When trigonal NbW<sub>3</sub>S<sub>4</sub>Se<sub>4</sub> [P3m1, no. 156] is calculated with GFN1-xTB (tight binding), the stiffness matrix element C33 is 88.77 GPa and the stiffness matrix element C44 is 7.99 GPa. When rhombohedral Li<sub>2</sub>SbVO<sub>6</sub> [R-3, no. 148] is calculated with GGA-PBEsol, the stiffness matrix element C13 is 115.2 GPa, the stiffness matrix element C33 is 268.0 GPa, the stiffness matrix element C44 is 114.8 GPa, the Voigt-Reuss-Hill Poisson ratio ν<sub>VRH</sub> is 0.238, the polycrystalline longitudinal sound velocity is 7.757 km s⁻¹ and the S-wave velocity of the polycrystalline material is 4.547 km s⁻¹. We ran GGA-PBE on orthorhombic ScPb<sub>2</sub>TaO<sub>6</sub> (scandium lead tantalum oxide) [Amm2, no. 38] ((010) in-plane biaxial strain of +2.4%) and found that its theoretical E<sub>g</sub> is 2.88 eV. When tetragonal ZrSi<sub>4</sub>GeN<sub>8</sub> [I-4, no. 82] (biaxially strained by +1.6% in the (001) plane, cell otherwise fixed) is calculated with GFN1-xTB (tight binding), the strain energy per atom is 6.969 meV/atom and the direction-averaged in-plane stress σ<sub>ip</sub> (positive for tension) is 6.063 GPa.